Compound	Space group	System	Functional	Result
Co1 Te2	P6₃/mmc	-	r²SCAN	density of electronic states g(E) within roughly 0.2 eV on either side of the Fermi level 0.580 states/eV per atom
ZrTi2SnS8	-	sheet, +1% biaxial strain in its plane	MS2	electron affinity χ 5.76 eV